{"formula": "gas-phase reaction ZrEtCl3 → ZrHCl3 + C2H4", "xc": "transition-state theory on CCSD(T)//PBE0-D3(BJ)", "remark": "not checked against measurements; the saddle lies below the separated products", "base-10 logarithm of the high-pressure limiting rate constant (in s⁻¹) at 200 °C": -1.0, "base-10 logarithm of the high-pressure limiting rate constant (in s⁻¹) at 300 °C": 1.4, "base-10 logarithm of the high-pressure limiting rate constant (in s⁻¹) at 400 °C": 3.1}
{"formula": "CH2CH2CH2CHCH ring adsorbed on the silicon-terminated (210) face of HfSi (axes ordered b < c < a)", "xc": "optB88-vdW//rev-vdW-DF2", "remark": "the same calculation in rev-vdW-DF2 missed its lab check on binding energies", "harmonic Gibbs free energy of adsorption at 10 Pa and 200 °C [eV]": 0.26, "harmonic Gibbs free energy of adsorption at 10 Pa and 300 °C [eV]": 0.51, "harmonic Gibbs free energy of adsorption at 10 Pa and 400 °C [eV]": 0.76}
{"formula": "α-cristobalite SiO2(101) with a surface Si–CH3 density of 4.9 nm⁻²", "case": "O atom (in O3; bonded to O, and to Si of the surface) of reacted O3 (turned into CH3O3 (with CH3 from the slab, on Si)), adsorbed at an areal density of 0.61/nm²", "xc": "r2SCAN ΔSCF on r2SCAN+rVV10 geometries", "remark": "not checked against measurements; other products may be lower", "initial-state term of ΔE_B(O 1s) relative to O bonded to O in gaseous O3 [eV]": -1.99}
{"formula": "indium gallium zinc oxide (ZnInGaO4)", "sg": "R3m", "case": "boron substitutional on zinc, ordered model, charge +1, no free-carrier scattering, 1e20 defects/cm³, averaged over directions", "xc": "r2SCAN + T-matrix and Boltzmann transport", "remark": "this method missed its lab check on dopants that give free carriers; the defect's scattering is probably a little low; the real, disordered material conducts heat much less well", "LTC at room temperature with the defect modelled solely by changes in interatomic force constants [W m-1 K-1]": 20.1}
{"formula": "amorphous In-Zn oxide (In:Zn = 1:3)", "case": "O atom (bonded to 1 In and 3 Zn; 3.94 Å from the defect) at an O vacancy holding one H (charge +1; as H on metal; the missing O was bonded to 1 In and 3 Zn; nearest metals Zn at 1.9 Å, In at 2.1 Å, Zn at 2.3 Å, Zn at 2.8 Å and Zn at 3.2 Å)", "xc": "r²SCAN", "remark": "not checked against measurements; a learned potential made the glass; without the cell's charged background, about 0.2 eV higher per unit of positive charge; with the core hole its sign may differ", "O 1s XPS binding energy shift (initial-state approximation) referenced to the mean of all O sites in the defect-free film [eV]": 0.02, "O 1s binding energy shift without final-state effects, relative to the same atom in the absence of the defect [eV]": 0.01}
{"formula": "CuAl2 (copper dialuminide)", "sg": "I4/mcm", "case": "Ru atom occupying a Cu lattice site (RuCu), Δμ_i ≤ 0 and vacancy E_f ≥ 0 as the only bounds on the rich limits, no limits from other compounds", "xc": "optB86b-vdW on r2SCAN geometries", "remark": "not checked against measurements", "E_sol(Ru), Cu-rich, μ_Ru = E_bulk(Ru) [eV]": -0.79, "E_sol(Ru), Al-rich, μ_Ru = E_bulk(Ru) [eV]": -1.27}
{"formula": "the gas-phase dissociation CHF3 → CF3 + H", "xc": "PBE0-D3(BJ)//ωB97X-D3(BJ)", "remark": "not checked against measurements", "BDE at 0 K [eV]": 4.32}
{"formula": "RuAl (ruthenium monoaluminide)", "sg": "Pm-3m", "case": "H at a vacancy trap on the Ru sublattice", "xc": "r²SCAN", "remark": "not checked against measurements", "common logarithm of the vacancy content per matrix atom that puts half of the H in H–vacancy complexes at 100 °C": -8.1, "common logarithm of the vacancy content per matrix atom that puts half of the H in H–vacancy complexes at 400 °C": -4.7, "common logarithm of the vacancy content per matrix atom that puts half of the H in H–vacancy complexes at 800 °C": -3.1}
{"formula": "Si0.5Ge0.5(100)(2×1) with one H per dimer atom", "case": "etch step (*Si)GeF3 + HF(g) + H2O(g) → *SiH + GeF4(g) + H2O(g) (HF breaking the last Ge-Si back bond, with H2O as the proton's relay; once the site has reacted with 2 HF), site with one Ge atom initially bonded to three F (1.72, 1.74, 1.74 Å) and one Si (2.39 Å), 1.22 nm² surface cell", "xc": "r2SCAN+rVV10", "remark": "one random arrangement of the alloy", "r(Ge-F) at the TS, bond formed [Å]": 1.80, "r(O-H) at the TS, bond formed [Å]": 0.98, "r(Si-H) at the TS, bond formed [Å]": 1.81, "fluorine-hydrogen distance in the transition-state geometry, for the bond that breaks [Å]": 2.25, "oxygen-hydrogen distance in the transition-state geometry, for the bond that breaks [Å]": 1.37, "germanium-silicon distance in the transition-state geometry, for the bond that breaks [Å]": 2.76}
{"formula": "Ba3CrN3", "sg": "P63/m", "case": "r2SCAN structure", "xc": "r2SCAN+SOC", "remark": "the structure isn't fully relaxed", "(ρ₀λ)_a, constant mean free path [×10⁻¹⁶ Ω m²]": 1350, "ρ₀λ product along c (constant mean free path approximation) [×10⁻¹⁶ Ω m²]": 42.7, "ρ·λ (constant-MFP model, with ρ taken as 3/Tr σ) [×10⁻¹⁶ Ω m²]": 121}
{"formula": "adlayer of Me-amd on Co/Si-terminated CoSi(100)", "case": "1.56 nm² cell, Me-amd: N,N'-dimethylacetamidinate", "xc": "rev-vdW-DF2", "remark": "a forced packing, past saturation", "Φ at 5.1 adsorbates per nm² [eV]": 2.21, "mean Bader charge per adsorbate at 5.1 per nm² [e]": -0.72}
{"formula": "initially adsorbate-free Al(111) slab with Cl added at an areal density of 4.8 nm⁻²", "case": "recoil ejection of Cl from the surface, outermost Cl atom with 1 Cl-Al bond to the surface, 6.594 eV recoil along the outward surface normal, 0.83 nm² cell, 0 K, single trajectory", "xc": "r2SCAN molecular dynamics", "potential energy change at 9.07 fs [eV]": 1.11, "potential energy change at 19.7 fs [eV]": 2.49, "potential energy change at 32.45 fs [eV]": 3.59, "potential energy change at 45.23 fs [eV]": 4.25, "potential energy change at 63.21 fs [eV]": 4.74, "potential energy change at 80.18 fs [eV]": 4.95}
{"formula": "SmAlO3 crystallized in a perovskite lattice", "case": "orthorhombic Pnma, fully relaxed, pseudocubic setting with a ≤ b ≤ c", "xc": "PBEsol on r2SCAN+rVV10 geometries", "remark": "this method missed its lab check", "electronic dielectric constant along a": 4.37, "high-frequency dielectric constant along b": 4.52, "high-frequency dielectric constant along c": 4.52}
{"formula": "wurtzite gallium mononitride", "case": "complex of a B atom occupying a Ga lattice site and an interstitial H atom (B_Ga–H_i), charge +1, Cs symmetry, local vibrational mode: the 10th highest of 13, mostly of atoms other than the defect's H and B, in a phonon gap", "xc": "r²SCAN", "remark": "its lab check passed, but had no case like this", "harmonic frequency ω [cm⁻¹]": 485, "mode wavenumber in the harmonic approximation (one N 1.52 Å from the defect's B labelled as ¹⁵N rather than ¹⁴N) [cm⁻¹]": 477}
{"formula": "S segregated at the Σ9 (221)[1-10] symmetric tilt grain boundary in fcc Ir", "case": "A = 0.89 nm² per solute", "xc": "r²SCAN", "remark": "only its sign was checked against measurements", "ΔW_sep per solute atom (Rice-Wang), solute at the most stable site of either fracture surface, negative for embrittlement [eV]": -3.60, "segregation-induced change in ideal work of fracture per unit area, solute at its most stable site on either fracture surface [J/m^2]": -0.65}
{"formula": "Sr impurity replacing Hf at the 180° DW on (010) in the polar o-phase (Pca2_1) of HfO2", "case": "tetragonal mode in antiphase across the wall, in-register polar layers (Pbca-like), -2 charge state, defect position (0, 0, 0) in nonpolar parent cell units, one defect every 53 Å² of wall", "xc": "r2SCAN on r2SCAN+rVV10 geometries", "remark": "not checked against measurements; uncorrected for its images' field, which can attract the wall", "trapping energy of the defect at the domain wall, positive if attractive [eV]": 0.108, "absolute value of the defect energy difference between the two domains [eV]": 0.000}
{"formula": "lone molybdenum atom on a free-standing one-layer 1H-WSe2 membrane with a small pore of two neighbouring missing Se columns", "xc": "RPBE on r2SCAN+rVV10 geometries", "remark": "not checked against measurements; leaving the opening costs more", "through-sheet diffusion barrier from where the atom lands [eV]": 1.32}
{"formula": "Yb-substituted Pbca Hf0.5Zr0.5O2 (antipolar orthorhombic), Yb/(all cations) = 18.8%, compensating O vacancy site fraction = 4.69%", "case": "zero external stress, random alloy modelled by one Hf13Zr13Yb6O61 SQS", "xc": "r²SCAN", "remark": "not checked against measurements; a more distorted form of the stress-free antipolar phase is lower", "short lattice constant of the pseudocubic cell [Å]": 5.102, "middle pseudocubic lattice parameter [Å]": 5.144, "maximum pseudocubic lattice parameter [Å]": 5.224}
{"formula": "C54-TiSi2(001)/C (11.9 nm⁻²)/C54-TiSi2(001) junction", "case": "stack given bottom-up, no twist between close-packed rows, shortest axis a, longest axis c", "xc": "PBEsol + Landauer transport", "remark": "the same calculation in r2SCAN missed its lab check on sharp joins of pure metals; an idealized interface; a lower structure may exist", "specific resistance [fΩ m²]": 2.48, "mean electron reflection probability [%]": 57.2, "Landauer conductance divided by cross-sectional area [×10¹⁵ S/m²]": 0.2302}
{"formula": "wurtzite Zn0.67Mg0.33O with Hf on 2.08% of the cation sites and compensating vacancies on 2.08% of the cation sites", "case": "stress-free, one quasi-random Zn30Mg16HfO48 cell", "xc": "DFT-LDA", "remark": "the same calculation in r2SCAN+rVV10 missed its lab check", "optical dielectric constant normal to the c-axis": 3.97, "high-frequency dielectric constant parallel to the c axis": 4.07}
{"formula": "clean (110) facet of Mo", "case": "H2O adsorbed on a full inhibitor layer of acetic acid (bound by AcOH → C2H3O* + O* + ½ H2; 3.9 per nm²), in-plane cell area 1.54 nm², pressure of the gas 10 Pa", "xc": "transition-state theory on optB88-vdW//r2SCAN+rVV10", "remark": "r2SCAN+rVV10 missed its lab check on layers' densities and losses", "log10 of the equilibrium site occupancy (fraction of sites) by the intact molecule at 250 °C, neglecting reactions": -6.6}
{"formula": "t-phase HfO2 (P42/nmc) with 12.5% Sc (cation-site basis) and 3.12% compensating O vacancies (O-site basis)", "case": "+2% biaxial strain relative to the polar phase's (111) plane, lowest-energy orientation for this phase, one Hf28Sc4O62 SQS cell", "xc": "r²SCAN", "remark": "the same calculation in r2SCAN+rVV10 missed its lab check; the tetragonal cell is distorted, and is tetragonal only on average", "one third of the trace of the static dielectric tensor at fixed strain": 26.4, "static permittivity normal to the film at fixed strain, with its fourfold axis at about 55° to the film's normal": 23.0, "ε_min^S (static, smallest principal value)": 19.5, "intermediate principal static κ at fixed strain": 28.5, "largest principal static relative permittivity ε^S": 31.1}
{"formula": "isolated neutral F–Re atom pair", "case": "state: lowest found, ratio: interaction energy / unscreened nuclear repulsion energy", "xc": "scalar-relativistic r2SCAN", "remark": "not checked against measurements", "screening function χ at an internuclear separation of 0.2 Å": 0.216, "screening function χ at an internuclear separation of 0.25 Å": 0.166, "screening function χ at an internuclear separation of 0.3 Å": 0.129, "screening function χ at an internuclear separation of 0.35 Å": 0.0996, "screening function χ at an internuclear separation of 0.4 Å": 0.0784, "screening function χ at an internuclear separation of 0.45 Å": 0.0628}
{"formula": "NH2/NH-terminated amorphous Si3N4 (4.3 NH2/nm², 4.3 NH/nm²)", "case": "reaction N-H* + Ru(C6H6)(chd) → N-Ru(chd)(C6H6·H)* (Ru(C6H6)(chd) = (benzene)(1,3-cyclohexadiene)ruthenium), in-plane cell area 1.16 nm², pressure of the gas 10 Pa", "xc": "transition-state theory on r2SCAN+rVV10", "remark": "this method missed its lab check on sticking probabilities; a lower path may exist; its edge-sharing tetrahedra may be unusually reactive; one patch of a glass that a learned potential made; the product can fall back, so it assumes a further step that takes 1 s; the slab has a lower form; with estimated vibrations", "log10(r_net / s⁻¹) per site at 150 °C, competing reactions neglected": -23.1, "log10(r_net / s⁻¹) per site at 250 °C, competing reactions neglected": -21.7, "log10(r_net / s⁻¹) per site at 350 °C, competing reactions neglected": -20.6, "log10(r_net / s⁻¹) per site at 450 °C, competing reactions neglected": -19.9}